hexagonal Zr2NbCdB4 (P-6m2) by DFT-r2SCAN => net magnetization 0.00 μ_B/atom
Na4Al2TaNbO10 (Pm) by DFT-r2SCAN => net magnetization 0.00 μ_B/atom
trigonal Ti5Ru5Sb (P3m1) by r2SCAN+rVV10 => net magnetization 0.00 μ_B/atom
orthorhombic bismuth pyrotitanate (Ima2) by r2SCAN+rVV10 => net magnetization 0.00 μ_B/atom
trigonal Ba3Al2HfO8 (P-3m1) by DFT-r2SCAN => net magnetization 0.00 μ_B/atom
orthorhombic Rb2PtAs2 (Cmcm) by r2SCAN+rVV10 => net magnetization 0.00 μ_B/atom
Bi2O3 (C2/m) by r2SCANh => net magnetization 0.00 μ_B/atom
rhombohedral MgTi3Ta2Mo2C8 (R-3m) by DFT-r2SCAN => net magnetization 0.00 μ_B/atom
tetragonal Rb2MgI2Cl2 (I4/mmm) by r2SCAN+rVV10 => net magnetization 0.00 μ_B/atom
CuFe2PtO4 (R-3m) by r2SCAN+U => net magnetization 0.00 μ_B/atom
triclinic BaSr3Sb4Se8F4 (P1) by r2SCAN+rVV10 => net magnetization 0.00 μ_B/atom
monoclinic lanthanum(III) tungstate (C2/c) by r2SCAN+U => net magnetization 0.00 μ_B/atom